Computed values

compound	system	theory	remark	result
amorphous SiO2 with a methylated surface, used as a model of SiOCH, having 2.8 Si-CH3 and 1.4 OH per square nanometer	reaction [C4H10O3Si]H* + Ru(EtCp)2 → [C4H10O3Si]Ru(EtCp)* + EtCpH (Ru(EtCp)2 = bis(ethylcyclopentadienyl)ruthenium) at a full inhibitor layer of butyltrihydroxysilane (bound by Si(nBu)(OH)3 → SiC4H11O3* + H*; 2.8 per nm²), 1.45 nm² surface unit cell	ωB97M-V//r2SCAN+rVV10	not checked against measurements; one patch of a glass that a learned potential made; the slab may have a lower form	TS energy relative to separated reactants 1.83 eV; activation energy from the adsorbed state 2.74 eV; reaction energy before product desorption, relative to the separated reactants 0.72 eV; energy of the separated products relative to the separated reactants 2.10 eV
amorphous Si3N4 with 4.3×10¹⁴ cm⁻² NH2 and 4.3×10¹⁴ cm⁻² NH	reaction RuO4 → RuO4* (in which the surface's Si-N bond parts) at a full inhibitor layer of pivalic acid (bound by tBuCOOH + NH2* → C5H9O2* + NH3; 3.4 per nm²), 1.16 nm² surface unit cell	HSE06-D3(BJ)//r2SCAN+rVV10	not checked against measurements; a structure isn't fully relaxed; from a constrained structure, not a true saddle; its edge-sharing tetrahedra may be unusually reactive; one patch of a glass that a learned potential made; other bonds change too; the slab has a lower form	TS energy relative to separated reactants 2.42 eV; change in transition-state energy on inhibition, inhibited minus uninhibited, most favourable site on each surface 1.87 eV
amorphous Al2O3 surface with an OH density of 7.2 nm⁻²	reaction O-[C4H12NSi]* + Mo(NtBu)2(NMe2)2 → O-Mo(NtBu)2(NMe2)* + [C4H12NSi]NMe2 (Mo(NtBu)2(NMe2)2 = bis(tert-butylimido)bis(dimethylamido)molybdenum) at a full inhibitor layer of bis(dimethylamino)dimethylsilane (bound by SiMe2(NMe2)2 + H* → SiC4H12N* + C2H7N; 1.8 per nm²), 1.11 nm² surface unit cell	r2SCAN+rVV10	not checked against measurements; a higher saddle may lie on the way; an unconfirmed saddle; one patch of a glass that a learned potential made; the slab has a lower form	TS energy relative to separated reactants 2.74 eV
clean Ru(0001) surface	reaction Ru(EtCp)(dmpd) → C14H19Ru* + H* (by C-H scission; Ru(EtCp)(dmpd) = (2,4-dimethylpentadienyl)(ethylcyclopentadienyl)ruthenium) at a full inhibitor layer of trimethoxy(propyl)silane (bound by Si(nPr)(OMe)3 → SiC6H15O3* + ½ H2; 1.9 per nm²), less one molecule per cell,, 1.57 nm² surface unit cell	r2SCAN+rVV10	not checked against measurements	TS energy relative to separated reactants -1.03 eV; activation energy from the adsorbed state 0.22 eV; change in transition-state energy on inhibition, inhibited minus uninhibited, most favourable site on each surface 0.62 eV; reaction energy before product desorption, relative to the separated reactants -1.75 eV
clean W(110) surface	reaction [C2H3O2]* + Zr(NMe2)4 → NMe2* + [C2H3O2]Zr(NMe2)3* (Zr(NMe2)4 = tetrakis(dimethylamido)zirconium) at a full inhibitor layer of acetic acid (bound by AcOH → C2H3O2* + ½ H2; 7.4 per nm²), less one molecule per cell,, 1.48 nm² surface unit cell	r2SCAN+rVV10	not checked against measurements; from a constrained structure, not a true saddle	TS energy relative to separated reactants 4.32 eV; activation energy from the adsorbed state 4.88 eV